nickel monosulfide (NiS) in Cmcm | r²SCAN | shear modulus G: 50 GPa | modulus of elasticity: 131 GPa
La5SiTe4 in I4/m | r2SCAN+rVV10 | shear modulus G: 31 GPa | modulus of elasticity: 79 GPa
thallium indium diselenide (TlInSe$_2$) in R$\bar{3}$m | r²SCAN | shear modulus G: 22 GPa | modulus of elasticity: 56 GPa
MnPdTeO6 in P312 | r2SCAN+U | shear modulus G: 74 GPa | modulus of elasticity: 190 GPa